First-principles data

With DFT (r2SCAN), we obtain for L21 GaMnCo2 (under biaxial strain of -1% in the (111) plane) a density of states within about 0.2 eV of the Fermi level of 0.625 states/eV per atom, a mean Fermi velocity of 2.286 10⁵ m/s, a spin polarisation near the Fermi level of 23.51 %, a largest spin moment on one atom of 2.963 μB, an energy relative to the unstrained cell of 3.120 meV/atom and a mean in-plane stress, positive in tension of -4.736 GPa. When unstrained GaMnCo2 (L21, Fm-3m) is measured, the ordered moment is 3 μB (for Mn).
With HSE12s, we obtain for MgSn8 (I4/mmm) (on the lattice of MgIn8) (remark: doubtful) a density of states within about 0.2 eV of the Fermi level of 0.501 states/eV per atom.
Calculations on Zr2TiSi2 (P4/mbm) (with the lattice vectors of TiTa2Si2) with DFT (r2SCAN) yield a density of states within about 0.2 eV of the Fermi level of 0.834 states/eV per atom.
With hybrid DFT (HSE06), we obtain for ZnPtV4 (P4/mmm) a density of states within about 0.2 eV of the Fermi level of 0.630 states/eV per atom, an elastic constant C11 of 448.8 GPa, an elastic constant C12 of 73.50 GPa, an elastic constant C13 of 109.4 GPa, an elastic constant C33 of 325.6 GPa and an elastic constant C44 of 68.03 GPa.